hydrogen interstitial in melt-quenched amorphous InGaZnO4 (270 K/ps), 168-atom sample no. 8 / HISS (remark: a learned potential made the glass; the activation energy is too high, to judge by measurements; the highest saddle's energy is only estimated) / percolation threshold energy for long-range hopping above the most stable site, charge state +1: 1.35 eV
V_O defect in amorphous In-Ga-Zn oxide, In/Ga/Zn = 1/1/2, 162-atom sample no. 5 / r²SCAN (remark: a learned potential made the glass; not checked against measurements) / percolation threshold energy for long-range hopping above the most stable site, charge state +2: 1.28 eV
H interstitial in amorphous In-Ga-Zn-O (In:Ga:Zn = 1:3:2), 168-atom sample no. 3 / r²SCAN (remark: a learned potential made the glass; the activation energy is too high, to judge by measurements) / percolation threshold energy for long-range hopping above the most stable site, charge state +1: 1.78 eV
H interstitial in amorphous In-Ga-Zn-O (In:Ga:Zn = 2:3:1), 174-atom sample no. 7 / r²SCAN (remark: a learned potential made the glass; the activation energy is too high, to judge by measurements) / percolation threshold energy for long-range hopping above the most stable site, charge state +1: 1.35 eV
O-site vacancy in the amorphous phase of Ga2O3, 180-atom sample no. 8 / HSE06 (remark: a learned potential made the glass; not checked against measurements) / percolation threshold energy for long-range hopping above the most stable site, charge state +2: 1.36 eV
H_i defect in amorphous Ga-Zn oxide, cation ratio Ga:Zn = 1:5, 150-atom sample no. 6 / HSE06 (remark: a learned potential made the glass; the activation energy is too high, to judge by measurements) / percolation threshold energy for long-range hopping above the most stable site, charge state +1: 1.42 eV
H interstitial in amorphous In-Ga-Zn-O (In:Ga:Zn = 2:1:3), 162-atom sample no. 5 / HSE06 (relaxed in HSE06) (remark: a learned potential made the glass; the activation energy is too high, to judge by measurements) / percolation threshold energy for long-range hopping above the most stable site, charge state +1: 1.54 eV
H interstitial in amorphous In-Ga-Zn-O (In:Ga:Zn = 3:1:2), 168-atom sample no. 5 / HISS (remark: a learned potential made the glass; the activation energy is too high, to judge by measurements) / percolation threshold energy for long-range hopping above the most stable site, charge state +1: 1.33 eV
H interstitial in amorphous In-Ga-Zn-O (In:Ga:Zn = 3:2:1), 174-atom sample no. 1 / HSE06 (relaxed in HSE06) (remark: a learned potential made the glass; the activation energy is too high, to judge by measurements) / percolation threshold energy for long-range hopping above the most stable site, charge state +1: 1.25 eV
H_i defect in amorphous In-Zn oxide, cation ratio In:Zn = 1:3, 153-atom sample no. 2 / HSE06 (relaxed in HSE06) (remark: a learned potential made the glass; the activation energy is too high, to judge by measurements) / percolation threshold energy for long-range hopping above the most stable site, charge state +1: 1.52 eV
interstitial H in amorphous In-Ga-Zn oxide (In:Ga:Zn = 1:4:1), 174-atom sample no. 6 / HSE06 (remark: a learned potential made the glass; the activation energy is too high, to judge by measurements) / percolation threshold energy for long-range hopping above the most stable site, charge state +1: 1.52 eV
O-vacancy defect in an a-Ga-Zn-O film composition of Ga:Zn = 5:1 (atomic), 174-atom sample no. 7 / HISS (remark: a learned potential made the glass; not checked against measurements; the highest saddle's energy is only estimated) / percolation threshold energy for long-range hopping above the most stable site, charge state +2: 1.45 eV
H_i defect in amorphous In-Ga oxide, cation ratio In:Ga = 1:5, 180-atom sample no. 1 / DD-PBE0 (remark: a learned potential made the glass; the activation energy is too high, to judge by measurements) / percolation threshold energy for long-range hopping above the most stable site, charge state +1: 1.44 eV
O-site vacancy in the amorphous phase of In2O3, 180-atom sample no. 3 / HISS (remark: a learned potential made the glass; not checked against measurements) / percolation threshold energy for long-range hopping above the most stable site, charge state +2: 1.39 eV
H_i defect in amorphous In-Zn oxide, cation ratio In:Zn = 1:2, 156-atom sample no. 2 / r²SCAN (remark: a learned potential made the glass; the activation energy is too high, to judge by measurements; corrected for the glass's own relaxation) / percolation threshold energy for long-range hopping above the most stable site, charge state +1: 1.50 eV
V_O defect in amorphous In-Ga-Zn oxide, In/Ga/Zn = 2/1/2, 161-atom sample no. 2 / DD-PBE0 (remark: a learned potential made the glass; not checked against measurements) / percolation threshold energy for long-range hopping above the most stable site, charge state +2: 1.42 eV
an O vacancy in amorphous Ga-Zn oxide (Ga:Zn = 1:2), 156-atom sample no. 1 / HSE06 (remark: a learned potential made the glass; not checked against measurements) / percolation threshold energy for long-range hopping above the most stable site, charge state +2: 1.52 eV
H_i defect in amorphous In-Zn oxide, cation ratio In:Zn = 1:1, 162-atom sample no. 6 / HISS (remark: a learned potential made the glass; the activation energy is too high, to judge by measurements; the highest saddle's energy is only estimated) / percolation threshold energy for long-range hopping above the most stable site, charge state +1: 1.20 eV
an O vacancy in amorphous Ga-Zn oxide (Ga:Zn = 1:1), mean over samples / r²SCAN (remark: a learned potential made the glass; not checked against measurements) / percolation threshold energy for long-range hopping above the most stable site, charge state +2: 1.76 eV
V_O defect in amorphous In-Ga-Zn oxide, In/Ga/Zn = 4/2/3, 168-atom sample no. 5 / HSE06 (relaxed in HSE06) (remark: a learned potential made the glass; not checked against measurements) / percolation threshold energy for long-range hopping above the most stable site, charge state +2: 1.59 eV
H_i defect in amorphous In-Ga oxide, cation ratio In:Ga = 1:2, 180-atom sample no. 8 / HSE06 (remark: a learned potential made the glass; the activation energy is too high, to judge by measurements) / percolation threshold energy for long-range hopping above the most stable site, charge state +1: 1.76 eV
V_O defect in amorphous In-Ga-Zn oxide, In/Ga/Zn = 10/1/1, 177-atom sample no. 4 / HSE06 (relaxed in HSE06) (remark: a learned potential made the glass; not checked against measurements; the highest saddle's energy is only estimated; a lower path may be missing) / percolation threshold energy for long-range hopping above the most stable site, charge state +2: 1.29 eV
O-vacancy defect in an a-In-Ga-O film composition of In:Ga = 1:1 (atomic), 180-atom sample no. 4 / HSE06 (remark: a learned potential made the glass; not checked against measurements; corrected for the glass's own relaxation) / percolation threshold energy for long-range hopping above the most stable site, charge state +2: 1.68 eV
H interstitial in amorphous In-Ga-Zn-O (In:Ga:Zn = 5:1:3), 168-atom sample no. 6 / HISS (remark: a learned potential made the glass; the activation energy is too high, to judge by measurements) / percolation threshold energy for long-range hopping above the most stable site, charge state +1: 1.68 eV